Y-doped wurtzite AlN with Y on 16.7% of cation sites, (0001) film at +1% biaxial strain, one quasi-random Al40Y8N48 cell, uniform polarization reversal through the layered hexagonal structure | r2SCAN+rVV10 (remark: this method missed its lab check; real films switch at far lower fields) | homogeneous-switching coercive field from the path's steepest slope, forward 29.4 MV/cm | intrinsic switching field from the maximum slope of the energy path, backward 29.0 MV/cm
polar orthorhombic (Pca21) HfO2 with Ba on 3.12% of the cation sites and compensating vacancies on 1.56% of the O sites, (111) film at -2% biaxial strain, one quasi-random Hf31BaO63 cell, uniform polarization reversal with oxygen crossing the cation planes, through Pbcm | r2SCAN+rVV10 (remark: this method missed its lab check; real films switch at far lower fields) | homogeneous-switching coercive field from the path's steepest slope, forward 18.1 MV/cm | intrinsic switching field from the maximum slope of the energy path, backward 21.3 MV/cm